With HSEsol, we obtain for La<sub>2</sub>Zn<sub>2</sub>SbAsO<sub>2</sub> [P2/m] a net moment of 0.00 μB/atom.
With r²SCAN, we obtain for Sr<sub>5</sub>MgAl<sub>2</sub>(BO<sub>3</sub>)<sub>6</sub> [R-3] a density of 4.15 g/cm³, an energy above competing phases of 39 meV/atom and a cohesive energy of 6.34 eV/atom.
Calculations on NbBBi [Cmcm] with r²SCAN yield an energy of formation of -0.32 eV/atom.
With r²SCAN, we obtain for Y<sub>2</sub>CrO<sub>6</sub> [P4<sub>2</sub>/nnm] an energy of formation of -3.00 eV/atom.
Calculations on Ti<sub>4</sub>NbSe<sub>8</sub> [P-3m1] with r²SCAN yield an energy of formation of -1.25 eV/atom.
Calculations on TaMo<sub>7</sub>Ge<sub>4</sub>Si<sub>12</sub> [P4/mmm] with r²SCAN yield an energy above competing phases of 49 meV/atom, a cohesive energy of 5.31 eV/atom and a states at Fermi level of 0.12 per eV per atom.
With r²SCAN, we obtain for HfTaC<sub>2</sub> [I4<sub>1</sub>/amd] a density of 13.59 g/cm³, an energy above competing phases of 15 meV/atom, a cohesive energy of 8.30 eV/atom and a states at Fermi level of 0.26 per eV per atom. Measurements on Ta0.5Hf0.5C (alloy, rock salt, Fm-3m) find a density of 13.6 g/cm³ (X-ray diffraction).
With r²SCAN, we obtain for GdIn<sub>31</sub>O<sub>48</sub> [P2] (remark: the magnetic order is undecided) a net moment of 0.09 μB/atom.
Calculations on Zn2Sb(BO3)3 [P-3c1] with r2SCAN+rVV10 yield an electrons' distance to the next band at their edge of 0.11 eV, a holes' least distance to the next band, among the states near their edge of 0.00 eV, a hole mass in the lightest direction of 1.52 mₑ, a hole mass in the heaviest direction of 35.02 mₑ, a distance from the holes' edge to the other spin's of 0.00 eV and a holes' distance to the next band at their edge of 0.03 eV.
With r²SCAN, we obtain for Li4Zn3S5 [P-4m2] an energy of formation of -1.22 eV/atom.
With r2SCAN+rVV10, we obtain for the (201) surface of SiAs<sub>2</sub>Te<sub>4</sub> [P4<sub>2</sub>/m] a surface energy of 0.33 J/m2.
Calculations on Pt<sub>3</sub>Ag<sub>2</sub>P [P4<sub>3</sub>32] with PBEsol yield a bulk modulus of 197 GPa.
Calculations on Cu<sub>3</sub>MoAsSe<sub>3</sub> [Cmc2<sub>1</sub>] with HSE06 yield a calculated band gap of 1.24 eV.
With r2SCAN+rVV10, we obtain for Ac<sub>10</sub>N<sub>9</sub>H [P4/m] an energy of formation of -1.28 eV/atom.
Calculations on CsRbY<sub>2</sub>Ti<sub>3</sub>O<sub>10</sub> [P-1] with r²SCAN yield a net moment of 0.00 μB/atom.
With r2SCAN+rVV10, we obtain for Li<sub>2</sub>CuAs [F-43m] a bulk modulus of 70 GPa.
With r²SCAN, we obtain for ordered Ge<sub>0.2</sub>Si<sub>0.8</sub>C [P2<sub>1</sub>] an energy of formation of -0.15 eV/atom.
Calculations on CsCr<sub>6</sub>Te<sub>8</sub> [P-3] with PBEsol yield an energy of formation of -0.16 eV/atom.
Calculations on the (331) surface of LiVIr<sub>2</sub> [Fm-3m] with r2SCAN+rVV10 yield a surface energy of 3.21 J/m2.
With r2SCANh, we obtain for Sr23AgW7ReO48 [P-1] a volume of 14.6 Å³/atom.
With r2SCAN+rVV10, we obtain for Rb<sub>3</sub>Li<sub>2</sub>CuMg<sub>2</sub>ZnTeS<sub>5</sub> [Imm2] a calculated band gap of 1.78 eV.
With HSE06, we obtain for TlInCl2 [P4mm] a calculated band gap of 1.83 eV.
Calculations on Mn<sub>2</sub>SnN<sub>3</sub> [Cmc2<sub>1</sub>] with r²SCAN yield a volume of 13.1 Å³/atom.
With r²SCAN, we obtain for Co2W4O11Te2 [I4/mmm] an energy of formation of -1.77 eV/atom.
Calculations on the (001) surface of MgTlAs [P4/nmm] with r²SCAN yield a surface energy of 0.22 J/m2.
With r2SCAN+rVV10, we obtain for Zr4VMo12SbO48 [P3] an energy of formation of -2.35 eV/atom.
With r²SCAN, we obtain for the (011) surface of HfB<sub>4</sub>O<sub>8</sub> [Pnma] an ionization energy of 7.88 eV.
Calculations on MgIn<sub>3</sub>As<sub>3</sub>Te [R3m] with r2SCAN+rVV10 yield an energy of formation of -0.49 eV/atom.
Calculations on Bi<sub>2</sub>Sn<sub>3</sub>Se<sub>6</sub> [R-3m] with HSE06 with spin-orbit coupling yield an excess of the least direct gap over the band gap by HSE06 with spin-orbit coupling of 0.15 eV and a narrowing of HSE06's band gap by spin-orbit coupling of 0.39 eV.
With r²SCAN, we obtain for the (001) surface of Al<sub>3</sub>F<sub>11</sub> [I4<sub>1</sub>/amd] an ionization energy of 10.18 eV.
With HSE06+D3, we obtain for BaSrCuScO<sub>3</sub>Te [P4/nmm] a calculated band gap of 2.37 eV.
With r²SCAN, we obtain for Ca<sub>2</sub>Ir<sub>5</sub>Ga<sub>2</sub> [R-3m] a bulk modulus of 178 GPa.